DFT results

## Si(001)-2×1 surface without adsorbates, band of the rock of SiH2 bonded to C and Ge (mixed with the rock of CH3 bonded to Si; one mode per cell) at the reacting site after the step SiH3CH3(g) → SiH2CH3* + H* (at the two atoms of one dimer (bare Si and bare Ge)), 2.4 nm² cell
PBEsol results
remark: not checked against measurements; the product may have lower forms; rough, from few k-points
IR intensity per cell summed over both in-plane directions: 3.1 km/mol

## α-cristobalite SiO2(101) with 4.9 single silanols per nm², band of the bend of OH bonded to Si (mixed with the Si-O stretch of OH bonded to Si; motion of the slab's own bonds; the highest in wavenumber of 3 such; one mode per cell) at the reacting site after the step Hf-O-H* + ZrCl4 → Hf-O-ZrCl3* + HCl (earlier: HfCl4 binds at O-H and loses Cl as HCl, then H2O replaces the grafted group's Cl with OH, releasing HCl (three times)), 1.6 nm² cell
PBEsol results
remark: not checked against measurements; the product may have lower forms; rough, from few k-points
IR intensity per cell summed over both in-plane directions: 34 km/mol